DFT results

| Crystal | Case | Method | Remark | ¹⁷O quadrupole coupling constant (C_Q) [MHz] |
|---|---|---|---|---|
| amorphous InGaZnO$_4$ cooled from the melt at 270 K/ps | O atom (bonded to 2 In and 2 Zn at 1.93 to 2.22 Å), undefected host, quenched structure no. 4 | HSE06 on r2SCAN geometries | such values missed their lab check; a learned potential made the glass | 2.17 |